DFT results

hydroxyl-covered anatase TiO2(001) with a terminal OH density of 4.7 × 10¹⁴ cm⁻², F atom (bonded to 2 Ti of the surface) of reacted NF3 (split into NO (with O from the slab, with no bond to the surface) and 3 × F (on Ti)), coverage 0.78 per nm² | r2SCAN+rVV10 (remark: the real surface's full reconstruction is left out; other products may be lower) | minimum adsorbate–substrate bond length d(F–Ti) 1.90 Å | longest F–Ti(surf) bond length 2.01 Å | vertical offset Δz from the highest non-H atom of the pre-adsorption surface -1.6 Å